First-principles data

Cu (space group Fm-3m), substitutional Co-Cl pair (both on Cu sites), periodic simulation cell of 108 sites by r²SCAN (remark: this method missed its lab check on indium's pairs in Cu and Ag; a lower filling of the d orbitals may be missing) => maximum binding energy among the configurations examined (attraction positive) 0.023 eV
Cl diffusion along the (10-11)[1-210] symmetric tilt grain boundary in hcp Ru by RPBE (remark: the same calculation in r2SCAN missed its lab check) => Q = E_f + Em along [1-210] (E_f = 0 if no defect must form) 2.41 eV, Q = E_f + Em along [10-1-2] (E_f = 0 if no defect must form) 3.47 eV, change in diffusion activation energy from bulk to boundary (direction of lowest activation energy) -1.41 eV, Qgb,min − Q_bulk + E_seg -2.02 eV
Ru substituting for Sc at the coincidence interface of Al3Sc(111) with Ru(0001), Γ = 1/0.87 atoms/nm², 3:13 interface supercell, twisted by 16.1°, Ru lattice strained 2.7% and 2.7% by r²SCAN (remark: this method missed its lab check; an idealized interface, with no sites tried inside the Ru; the conductor would break within itself first) => Δ(2γ_int) per solute atom in the Rice-Wang model, solute on the Ru fracture surface (negative = embrittling) 3.62 eV, ΔW_sep (solute on the Ru fracture surface) 0.67 J m-2
relaxed-Si0.75Ge0.25(001)/SiO2 heterostructure, O atom (bonded to 2 Si at 1.63 to 1.67 Å with an angle of 116°; 3.1 Å from the defect's centre; 0.4 Å into the amorphous SiO2 from the interface) at a Ge dangling bond (backed by two Si and one Ge) (charge +1; 1.8 Å into the Si0.75Ge0.25 from the interface) in a stack by HSE06 (remark: one small model of the interface; the alloy is an ordered stand-in) => ground-state intrinsic atomic orbital (IAO) charge on the oxygen atom -0.89 e
the reaction CH3CH2I* → C2H5* + I* on Mo(110) precovered with 2.7 CH2CHCH2 per nm², 1.12 nm² cell by optB88-vdW//rev-vdW-DF2 (remark: the same calculation in rev-vdW-DF2 missed its lab check on clean surfaces' barriers) => transition-state energy relative to the adsorbed reactant 0.21 eV, reverse activation barrier from the separately adsorbed products 2.19 eV, ETS(covered) − ETS(clean), both relative to the gas phase 0.21 eV
hexagonal La2O3 (space group P-3m1), nearest-neighbor Hf_La–H_i pair, C1-symmetric defect with net charge +2 by RPBE at r²SCAN's lattice => d(H–O) at the defect 0.996 Å, H···O distance from the defect H atom to the nearest acceptor it points toward 1.676 Å
OH-terminated α-cristobalite SiO2(101) with 4.9 single Si-OH groups per nm², band of the Y-O stretch of OH bonded to Y (one mode per cell) at the reacting site before the step Y-O-H* + HfCl4 → Y-O-HfCl3* + HCl (earlier: YCp3 binds at O-H and loses Cp as CpH, then H2O replaces the grafted group's Cp with OH, releasing CpH (twice)), supercell cross-section 1.6 nm² by GGA-PBEsol (remark: such values missed their lab check in r2SCAN+rVV10; one OH had gained or lost an atom beforehand, which the equation doesn't show; less sure, as it couples to atoms that were held) => harmonic frequency 607 cm⁻¹
Ti-doped polar orthorhombic Hf0.5Zr0.5O2 (Pca2₁) with Ti on 12.5% of cation sites, one Hf14Zr14Ti4O64 quasi-random supercell as a single-domain (001) film, equibiaxial strain of -2%, Voigt axes set with 1 on the long axis and 3 on the polarization vector counted from the fluorite structure by r²SCAN+rVV10 (remark: not checked against measurements) => stiffness coefficient C11 444 GPa, stiffness coefficient C22 402 GPa, stiffness coefficient C33 411 GPa, stiffness coefficient C23 148 GPa, stiffness coefficient C13 129 GPa, stiffness coefficient C12 189 GPa